Calculations on cubic Ir(100)/β-WP2(021) with r2SCAN+rVV10 yield a work of separation of 4.05 J/m², a shortest distance across of 2.21 Å and a contact potential of 0.160 eV.
With r2SCAN+rVV10, we obtain for rhombohedral CaCO3(10-14)/rhombohedral Y6WO12(10-11) a work of separation of 1.56 J/m², a shortest distance across of 2.22 Å and an interface dipole of -0.407 eV.
With r2SCAN+rVV10, we obtain for cubic Si(110)/tetragonal CuBSe2(101), fit 2 a work of separation of 1.46 J/m², a shortest distance across of 2.19 Å and an interface dipole of 0.513 eV.
With r2SCAN+rVV10, we obtain for a Re(0001) coating on Mo-terminated MoC(0001) a work of separation of 5.39 J/m², a work of adhesion (at most twice the metal's surface energy) of 5.39 J/m², a contact angle of 47.2 degrees and a spacing of 2.31 Å.
Calculations on hexagonal Ru(0001)/PbFCl-type BaHBr(001) with r2SCAN+rVV10 (remark: this method failed a lab check: work of separation) yield a work of separation of 0.703 J/m².
Calculations on P42/mnm RuO2(100) on Pm-3m BaZrO3(100), fit 3 with r2SCAN+rVV10 (remark: this method failed a lab check: work of separation) yield a work of separation of 0.862 J/m².
With r2SCAN+rVV10, we obtain for F-43m ZnS(111)A on P-3m1 AgScSe2(0001), fit 2 a work of separation of 1.12 J/m², a shortest distance across of 2.40 Å and an interface dipole of 0.691 eV.
Calculations on cubic ZrC(100)/trigonal Ta2C(10-10) with r2SCAN+rVV10 yield a work of separation of 3.55 J/m², a shortest distance across of 1.46 Å and a contact potential of -1.27 eV.
Calculations on P63/mmc InSe(0001) on R3m MoS2(0001) with r2SCAN+rVV10 yield a work of separation of 0.244 J/m², a shortest distance across of 3.38 Å and an interface dipole of 0.0283 eV.
With r2SCAN+rVV10, we obtain for P-6m2 WC(11-20) on Pbcn W2C(010) a work of separation of 5.66 J/m², a shortest distance across of 2.03 Å and a contact potential of 0.138 eV.
With r2SCAN+rVV10, we obtain for Fm-3m SrCl2(110) on Ama2 Sr2SnS4(100), fit 2 a work of separation of 0.602 J/m², a shortest distance across of 2.90 Å and an interface dipole of -0.534 eV.
Calculations on 4H-CdBr2(0001) [4H polytype]/tetragonal AlInAs2(112) [zincblende (110)] with r2SCAN+rVV10 yield a work of separation of 0.185 J/m², a shortest distance across of 3.61 Å and an interface dipole of -0.0753 eV.
With r2SCAN+rVV10, we obtain for cubic NaCl(100)/α-Nd2S3(100) a work of separation of 0.370 J/m², a shortest distance across of 2.75 Å and an interface dipole of -0.767 eV.
Calculations on cubic Na2S(111)/trigonal CaI2(0001) with r2SCAN+rVV10 yield a work of separation of 0.202 J/m², a shortest distance across of 3.70 Å and an interface dipole of -0.0923 eV.
With r2SCAN+rVV10, we obtain for hexagonal Al5C3N(0001)/orthorhombic ScAlN2(100) [wurtzite (11-20)] a work of separation of 1.60 J/m², a shortest distance across of 1.93 Å and an interface dipole of 1.22 eV.
With r2SCAN+rVV10, we obtain for a Ru(0001) coating on ZrC(001) a work of separation of 3.42 J/m², a work of adhesion (at most twice the metal's surface energy) of 3.42 J/m², a contact angle of 86.9 degrees and a spacing of 1.56 Å.
Calculations on monoclinic Bi2In4S9(001)/orthorhombic Bi2S3(100) with r2SCAN+rVV10 yield a work of separation of 0.599 J/m², a shortest distance across of 2.69 Å and an interface dipole of 0.220 eV.
Calculations on hexagonal Sc2O2S(0001)/4H SiC(10-10), fit 3 with r2SCAN+rVV10 yield a work of separation of 1.94 J/m², a shortest distance across of 1.65 Å and an interface dipole of -1.11 eV.
Calculations on hexagonal BN(0001)/orthorhombic Ca2SnO4(010) with r2SCAN+rVV10 yield a work of separation of 0.695 J/m², a shortest distance across of 1.53 Å and an interface dipole of 1.55 eV.
Calculations on β-PbF2(110)/cubic PbS(110), fit 2 with r2SCAN+rVV10 yield a work of separation of 0.648 J/m², a shortest distance across of 2.65 Å and an interface dipole of -0.305 eV.
Calculations on hexagonal Ti5Si3(0001)/hexagonal LiO(10-10) with r2SCAN+rVV10 (remark: this method failed a lab check: work of separation) yield a work of separation of 6.20 J/m².
With r2SCAN+rVV10, we obtain for Pnma NiGe(001) on P63mc AlN(11-20) (remark: this method failed a lab check: work of separation) a work of separation of 1.96 J/m².
Calculations on cubic RbF(100)/cubic PbTiO3(100) with r2SCAN+rVV10 yield a work of separation of 1.64 J/m², a shortest distance across of 2.09 Å and an interface dipole of -2.47 eV.
With r2SCAN+rVV10, we obtain for cubic BaS(100)/orthorhombic Rb2PtS2(001) a work of separation of 0.313 J/m², a shortest distance across of 3.23 Å and an interface dipole of 1.20 eV.
Calculations on hexagonal AlN(11-20)/α-SeO2(100) with r2SCAN+rVV10 yield a work of separation of 1.04 J/m², a shortest distance across of 1.81 Å and an interface dipole of -0.550 eV.
With r2SCAN+rVV10, we obtain for cubic LaS(100)/cubic ScPt3(100), fit 2 a work of separation of 3.20 J/m², a shortest distance across of 3.02 Å and a contact potential of -3.09 eV.
With r2SCAN+rVV10, we obtain for C15 YPt2(110)/hexagonal AlN(11-20) (remark: this method failed a lab check: work of separation) a work of separation of 2.18 J/m².
With r2SCAN+rVV10, we obtain for Pnma GdScO3(001) on P4mm BaTiO3(110) a work of separation of 2.88 J/m², a shortest distance across of 1.96 Å and an interface dipole of 0.222 eV.
With r2SCAN+rVV10, we obtain for P42/nmc ZrO2(101) on Pmc21 AlInN2(010) [wurtzite (10-10)] a work of separation of 1.48 J/m², a shortest distance across of 2.13 Å and an interface dipole of 0.692 eV.
Calculations on orthorhombic YGe(001)/cubic SrO(100), fit 2 with r2SCAN+rVV10 (remark: this method failed a lab check: work of separation) yield a work of separation of 0.815 J/m².
With r2SCAN+rVV10, we obtain for cubic SrF2(111)/monoclinic As2Te3(001) a work of separation of 0.264 J/m², a shortest distance across of 2.93 Å and an interface dipole of -0.158 eV.
With r2SCAN+rVV10, we obtain for Fm-3m LaH2(110) on C2/c Nb2O5(100) (remark: this method failed a lab check: work of separation) a work of separation of 1.37 J/m².